DFT results

According to r2SCAN+rVV10, Si2Cl6 adsorbed on α-quartz SiO2(0001) with 9.7 geminal silanols per nm² (coverage 0.70 per nm², intact) (remark: this method missed its lab check) has an adsorption energy, defined as E(adsorbate/surface) − E(surface) − E(free adsorbate) of -0.55 eV. At the rev-vdW-DF2//r2SCAN+rVV10 level, SF6 on chlorinated monoclinic HfO2(-111) with 2.3 singly coordinated (terminal) and 6.9 bridging Cl per nm² (coverage 0.76 per nm², intact) (remark: not checked against measurements) shows an adsorption energy, defined as E(adsorbate/surface) − E(surface) − E(free adsorbate) of -0.20 eV. At the r2SCAN+rVV10 in VASP level, TaCl5 on amorphous Al2O3 bearing 7.2 nm⁻² F (coverage 0.90 per nm², intact) (remark: not checked against measurements; one small patch, and a learned potential made the glass; the surface is metastable, as it has a lower form; a bond of the surface opens) shows an adsorption energy, defined as E(adsorbate/surface) − E(surface) − E(free adsorbate) of -1.49 eV. At the RPBE-D3//r2SCAN+rVV10 level, Ta(NMe2)5 adsorbed on β-Si3N4(0001) with 6.0 OH and 6.0 NH per nm² (coverage 0.67 per nm², intact) (remark: not checked against measurements; the surface is metastable, as it has a lower form; at best metastable, as a reacted form is lower in r2SCAN+rVV10) shows an adsorption energy, defined as E(adsorbate/surface) − E(surface) − E(free adsorbate) of -0.83 eV. According to HSE06-D3//r2SCAN+rVV10, SiHCl3 adsorbed on silicon (100)-(2×1) with one OH and one H on every dimer, the OH groups lined up on the same side of the row (coverage 0.85 per nm², intact) (remark: not checked against measurements; at best metastable, as a reacted form is lower in r2SCAN+rVV10) has an adsorption energy, defined as E(adsorbate/surface) − E(surface) − E(free adsorbate) of -0.53 eV. According to vdW-DF2, N2H4 adsorbed on the bare (111) facet of Rh (coverage 1.01 per nm², intact) (remark: the same calculation in r2SCAN+rVV10 missed its lab check) has an adsorption energy, defined as E(adsorbate/surface) − E(surface) − E(free adsorbate) of -1.03 eV. According to HSE06-D3//r2SCAN+rVV10, atomic H adsorbed on Si0.5Ge0.5(100), with OH on each dimer's Si and H on its Ge, on alternate sides of the row (coverage 0.82 per nm²) (remark: not checked against measurements; one random arrangement of the alloy; a bond of the surface opens) has an adsorption energy, defined as E(adsorbate/surface) − E(surface) − E(free adsorbate) of -1.44 eV and an E_ads (vs. ½ H2) of 0.82 eV. At the rev-vdW-DF2 level, CH2CHCHCH2 adsorbed on the Ru (10-11) facet (remark: this method missed its lab check) shows an energy of adsorption (negative = exothermic) of -2.75 eV and an E_f (vs. CH4(g), H2(g)) of 2.02 eV. At the rev-vdW-DF2 level, N2H4 on Br/Mo(110) at an Br precoverage of 3.6 atoms/nm² (1.12 nm² cell) (remark: this method missed its lab check on clean surfaces) shows an energy of adsorption (negative = exothermic) of -1.74 eV and an adsorption energy difference from the bare surface (positive if weaker) of -0.01 eV. At the r2SCAN+rVV10 level, atomic Cl adsorbed on fluorinated wurtzite ZnO(10-10), with 11.9 F per nm² (coverage 0.75 per nm²) (remark: not checked against measurements; the gap nearly closes, so it's sensitive to the cell and method; the surface is metastable, as it has a lower form; a bond of the surface opens) shows an adsorption energy, defined as E(adsorbate/surface) − E(surface) − E(free adsorbate) of -1.52 eV and an E_ads (vs. ½ Cl2) of -0.21 eV.